[r²SCAN+rVV10] Rh3/Cu(100), lowest-energy 2D structure, lying flat: shortest Rh-Rh distance within the cluster = 2.44 Å, shortest distance to a surface Cu atom = 2.46 Å, net Bader charge on the cluster = -0.64 e, net Hirshfeld spin moment on the cluster = 2.1 μB, adhesion energy against the free cluster frozen in this shape (positive if bound) = 9.76 eV
[r²SCAN+rVV10] Rh3/Ta(110), lowest-energy 2D structure, lying flat: shortest Rh-Rh distance within the cluster = 2.88 Å, shortest distance to a surface Ta atom = 2.45 Å, net Bader charge on the cluster = -2.58 e, net Hirshfeld spin moment on the cluster = 0.0 μB, adhesion energy against the free cluster frozen in this shape (positive if bound) = 17.30 eV
[r²SCAN+rVV10] cluster of 2 Rh atoms on the bare TiN(100) surface, lowest-energy 2D structure, lying flat: shortest Rh-Rh distance within the cluster = 2.63 Å, shortest distance to a surface N atom = 1.92 Å, net Bader charge on the cluster = -0.86 e, net Hirshfeld spin moment on the cluster = 0.4 μB, adhesion energy against the free cluster frozen in this shape (positive if bound) = 6.22 eV
[r²SCAN+rVV10] Rh3/Ru(0001), most stable structure that is 3D or stands on the surface: shortest Rh-Rh distance within the cluster = 2.45 Å, shortest distance to a surface Ru atom = 2.39 Å, net Bader charge on the cluster = -0.27 e, net Hirshfeld spin moment on the cluster = 1.7 μB, adhesion energy against the free cluster frozen in this shape (positive if bound) = 7.66 eV